HgS₂Zn (space group P3m1, #156) by SevenNet-l3i5+D3(BJ) (machine-learned potential) => average volume per atom 22.6 Å³ per atom